DFT results

Ga3Bi5Cl12 (R-3c)
functional: r2SCAN+rVV10
shear modulus: 5.5 GPa
elastic modulus: 15.1 GPa
Poisson's ratio (μ): 0.37
mass per unit volume: 4.67 g/cm3
hydrostatic bulk modulus: 19.9 GPa
universal anisotropy index A^U: 1.7

Ti5Ge4 (Pnma)
functional: DFT-r2SCAN
mean atomic volume: 16 A^3/atom

WNa3O3N (Pmn2_1)
functional: DFT-r2SCAN
closest W–N contact distance: 1.76 Å
closest W–O contact distance: 1.83 Å
closest Na–O contact distance: 2.29 Å
closest Na–N contact distance: 2.31 Å

BiCdSb (P1)
functional: r2SCAN+rVV10
optical dielectric constant (real part, 633 nm): -21
ε_2 at 633 nm: 27